r²SCAN+rVV10 predicts that AgNi4Ca2Sb3 in P-4m2 has a calculated bandgap of 0.0 eV. r2SCAN predicts that In2Cd2AuRu in P4/mmm has a volumetric mass density of 9.338 g/cc, a ⟨d_NN⟩ of 2.747 Å and an average distance from the Ru site to its 8 nearest neighbors of 2.734 Å.